Within rev-vdW-DF2, Sn3ZnO4 in R3m, rhombohedral is found to have an effective mass of electrons of 0.63 m_e. cubic barium metatitanate (-1.5% (001) biaxial strain) was studied in r²SCAN, where its effective mass of electrons equals 0.60 m_e. Experiment gives unstrained BaTiO3 (phase not stated) an electron mass of 10 m_e (smallest effective mass, slightly oxygen-deficient). Within r²SCAN+rVV10, Mg5SSe3Te in Imm2, orthorhombic is found to have an effective mass of electrons of 0.25 m_e. LuAgTa4O12 in P-1, triclinic was studied in PBEsol, where its effective mass of electrons equals 1.49 m_e.